First-principles data

Crystal & Symmetry & Case & Functional & Remark & Result & experimental value \\
\hline
ZrTiSe4 & P2/m & W substituting for Zr, 1 in 4 & r2SCAN+rVV10 & - & N(E) within ~0.4 eV of EF 0.393 states/eV per atom & - \\
SrCaMo₂O₈ & No. 82 & - & PET-OMat-S (machine-learned potential) & - & atomic volume 14.3 Å³/atom & - \\
alpha-NiMoO₄ & - & H atom occupying an O lattice site (site 5 of 5), 1 in every 16 substituted & HISS & - & calculated maximum gap around the Fermi energy 3.588 eV; calculated ε(lowest unoccupied) − ε(highest occupied) 3.588 eV; net spin magnetic moment per cell 7 μB; largest local magnetic moment (spin contribution) 1.765 μB & undoped NiMoO4 (C2/m): optical gap 2.81 eV (powder, UV-Vis diffuse reflectance) \\
SnSi5C3Ge3 & Pmm2 & neutral Sn-on-Si antisite (site 4 of 5), 48-atom cell, from the pure elements & r2SCAN+SOC & doubtful: it includes the strain energy of another functional's geometry & formation energy E_f 0.70 eV & - \\
CoPt₂Pd & No. 123 & - & BEEF-vdW & - & N(E) within ~0.2 eV of EF 0.964 states/eV per atom; mean carrier speed at the Fermi energy 4.194 10⁵ m/s; spin polarisation near the Fermi level -41.32 %; largest local magnetic moment (spin contribution) 2.006 μB & - \\
In₂AsSb & No. 1 & - & HSE & - & calculated ε(lowest unoccupied) − ε(highest occupied) 0.188 eV & - \\
BaZnSe₂ & No. 84 & - & GGA-PBEsol & - & G_VRH 12.84 GPa; Young's modulus E in the Hill approximation 33.16 GPa; single-crystal elastic constant C11 39.47 GPa; single-crystal elastic constant C12 13.06 GPa; single-crystal elastic constant C13 21.68 GPa; single-crystal elastic constant C33 54.58 GPa & - \\
TiSi₂ & No. 15 & - & rSCAN & - & N(E) within ~0.4 eV of EF 0.266 states/eV per atom & - \\
RuCo₅Ni₄ & No. 6 & - & BEEF-vdW & - & N(E) within ~0.4 eV of EF 1.083 states/eV per atom; spin polarisation near the Fermi level -43.26 %; largest local magnetic moment (spin contribution) 1.784 μB & - \\
CaRhGa₃ & No. 107 & - & GGA-PBEsol & - & single-crystal elastic constant C33 131.8 GPa; single-crystal elastic constant C44 26.59 GPa; VRH Poisson's ratio 0.360; polycrystalline longitudinal sound velocity 4.212 km s⁻¹; transverse acoustic velocity vT in polycrystalline form 1.972 km s⁻¹; θD from the mean sound velocity 248.7 K & - \\
Hf₂O & No. 58 & - & GGA-PBEsol & - & N(E) within ~0.4 eV of EF 0.369 states/eV per atom; G_VRH 117.0 GPa; Young's modulus E in the Hill approximation 289.5 GPa; VRH Poisson's ratio 0.237; polycrystalline longitudinal sound velocity 4.957 km s⁻¹; transverse acoustic velocity vT in polycrystalline form 2.911 km s⁻¹ & - \\
ZrCo₂Al & No. 225 & - & SevenNet-l3i5 (machine-learned potential) & - & atomic volume 14.1 Å³/atom & - \\
WMo₁₄Al & No. 123 & neutral O at an interstitial site, 32-atom supercell & OFR2 & - & N(E) within ~0.4 eV of EF 0.574 states/eV per atom & - \\
Cd₄SSeTe₂ & No. 115 & - & DD-r2SCANH & - & calculated maximum gap around the Fermi energy 1.651 eV; calculated ε(lowest unoccupied) − ε(highest occupied) 1.651 eV & - \\
LaCuS₂ & No. 156 & (112̄0) surface plane, 12.1-Å-thick slab & GGA-PBEsol & - & specific surface energy 0.53 J/m2 & - \\
Ag₈Al₃Ga & No. 8 & - & PET-MAD-S 1.6 (machine-learned potential) & - & formation energy from the elements 0.00 eV per atom & - \\
Mo₆Co & No. 139 & - & r²SCAN & - & lattice parameter along the a axis 3.144 angstrom; length of lattice vector c 21.37 angstrom; crystallographic density Dx 9.978 g/cm3; average nearest-neighbor distance 2.681 angstrom; average distance between Mo and its 8 nearest neighbours 2.705 angstrom & - \\
In₂AlSb₃ & No. 59 & (010) surface plane, 11.7-Å-thick slab & r²SCAN & - & workfunction 4.17 eV & - \\
Mn4FePtNi4 & P4mm & - & PET-OMat-S (machine-learned potential) & doubtful: it relaxed to a cell whose proportions differ from the given one's by over 8% & compression modulus 152 GPa & - \\
Mn₂CoAl & No. 216 & Zn atom occupying an Al lattice site, x_Zn = 12.5% & vdW-DF-cx & doubtful: the run may have ended in a false, metastable or unconverged electronic or spin state & net spin magnetic moment per cell 56.92 μB; largest local magnetic moment (spin contribution) 3.237 μB & - \\
Mg₂InAl₃O₈ & No. 12 & neutral vacancy on the O sublattice (next to 1 Al), 28-atom supercell & HSE & - & calculated maximum gap around the Fermi energy 3.438 eV; calculated ε(lowest unoccupied) − ε(highest occupied) 3.438 eV & - \\
In₂AlNAs₂ & No. 156 & (112̄0) surface plane, 5.9-Å-thick slab & SG4 & - & ionization potential (IP) 4.79 eV & - \\
TiSn₄S₉Se & No. 8 & two-dimensional structure, 1 ML & EV93 & - & electron affinity (EA) 5.26 eV & - \\
HPbOI & No. 12 & neutral vacancy on the H sublattice, 32-atom supercell & HSE & - & calculated maximum gap around the Fermi energy 2.860 eV; calculated ε(lowest unoccupied) − ε(highest occupied) 0.000 eV & - \\